NH/TiN(100), clean surface, coverage 0.86 per nm², intact / rev-vdW-DF2 (remark: the program warned about an electronic state; a bond of the surface opens) / shortest bond length between an N atom of the adsorbate and an Ti atom of the surface 1.72 angstrom